When an F atom (bonded to C; one of 3 alike) of intact adsorbed CF3 on (2×2)-O_hcp/Ru(0001) at θ_O = 0.25 (surface coverage 0.99 nm⁻²) is calculated with r2SCAN ΔSCF on r2SCAN+rVV10 geometries (remark: not checked against measurements), the ΔBE(F 1s) vs. F bonded to H in HF(g) (adsorbate-free surface work function Φ added) is -3.55 eV, the F 1s BE shift, initial-state part (adsorbate-free surface WF added, reference: F bonded to H in gas-phase HF) is 0.66 eV and the electronic relaxation part of the work-function-corrected fluorine 1s XPS shift vs. F attached to H in HF vapour (Φ of the adsorbate-free surface added) is -4.21 eV.
When an F atom (bonded to Ti of the surface; one of 2 alike) of reacted XeF2 (split into Xe (with no bond to the surface) and 2 × F (on Ti)) on TiN(111), with a full layer of NH in the places of the next N (coverage 1.08 per nm²) is calculated with r2SCAN ΔSCF on r2SCAN+rVV10 geometries (remark: not checked against measurements; an idealized termination; other products may be lower), the ΔBE(F 1s) vs. F bonded to Xe in XeF2(g) (adsorbate-free surface work function Φ added) is -4.98 eV, the F 1s BE shift, initial-state part (adsorbate-free surface WF added, reference: F bonded to Xe in gas-phase XeF2) is -3.08 eV and the electronic relaxation part of the work-function-corrected fluorine 1s XPS shift vs. F attached to Xe in XeF2 vapour (Φ of the adsorbate-free surface added) is -1.90 eV.
We ran r2SCAN ΔSCF on r2SCAN+rVV10 geometries on an F atom (bonded to 2 Zn of the surface; one of 3 alike) of reacted NF3 (split into NO (with O from the slab, with no bond to the surface) and 3 × F (on Zn)) on fluorinated wurtzite ZnO(10-10) slab, 11.9 F per nm² (surface coverage 0.75 nm⁻²) (remark: not checked against measurements; the surface is metastable, as it has a lower form; other products may be lower) and found that its F 1s BE shift (reference: F attached to N in NF3 vapor) is -3.39 eV, its initial-state component of the F 1s binding energy shift with respect to F bound to N in gaseous NF3 is -1.42 eV and its electronic relaxation part of the fluorine 1s XPS shift, referenced to F attached to N in NF3 vapour is -1.97 eV.
We ran PBEsol ΔSCF on r2SCAN+rVV10 geometries on an F atom (bonded to 2 Hf of the surface) of reacted ClF3 (split into ClF (with no bond to the surface) and 2 × F (on Hf)) on amorphous HfO2 with 6.7 OH per nm² (coverage 0.84 per nm²) (remark: not checked against measurements; one small patch, and a learned potential made the glass; other products may be lower) and found that its F 1s binding energy shift with respect to the mean F bonded to Cl in the free ClF3 molecule (3 atoms) is -4.30 eV.
When the F_C–Ga_Si center in 4H-silicon carbide (4H polytype, charge +2, on the Si site with 4 C at 1.89 to 1.90 Å and the C site with 4 Si at 1.89 Å, atom: F with 2 Si at 1.88 to 2.06 Å and 1 Ga at 2.36 Å, part of the defect) is calculated with PBEsol ΔSCF on r2SCAN geometries (remark: such values missed their lab check, which had only other elements), the F 1s core-level binding energy shift relative to substitutional F on the C site in charge state +1 is 0.50 eV.
When an F atom (in F4P; bonded to P; F-P 1.59 Å; one of 2 alike) of reacted PF5 (split into F4HOP (with OH from the slab, with no bond to the surface) and F (on Al)) on hydroxyl-terminated α-Al2O3(0001) at a bridging OH coverage of 15.3 nm⁻² (surface coverage 0.73 nm⁻²) is calculated with HSE06 ΔSCF on r2SCAN+rVV10 geometries (remark: not checked against measurements; other products may be lower), the F 1s binding energy shift with respect to the mean F bonded to P in the free PF5 molecule (5 atoms) is -3.34 eV.
When an F atom (bonded to C, and to Si of the surface) of intact adsorbed CF4 on bare β-Si3N4(0001) (coverage 0.67 per nm²) is calculated with HSE06 ΔSCF on r2SCAN+rVV10 geometries (remark: not checked against measurements; the surface is metastable, as it has a lower form; at best metastable, as a reacted form is lower), the F 1s BE shift (reference: F attached to C in CF4 vapor) is -0.34 eV.
When an F atom (bonded to Mo; accepting an H bond from O; one of 4 alike) of intact adsorbed MoF6 on hydroxylated hexagonal La2O3(0001) surface at a coverage of 10.0 OH nm⁻² (surface coverage 0.83 nm⁻²) is calculated with r2SCAN ΔSCF on r2SCAN+rVV10 geometries (remark: not checked against measurements; one of several forms of this termination; the surface is metastable, as it has a lower form; a bond of the surface opens; a little less sure, as it converged slowly), the F 1s BE shift (reference: F attached to Mo in MoF6 vapor) is -4.63 eV and the electronic relaxation part of the fluorine 1s XPS shift, referenced to F attached to Mo in MoF6 vapour is -1.32 eV.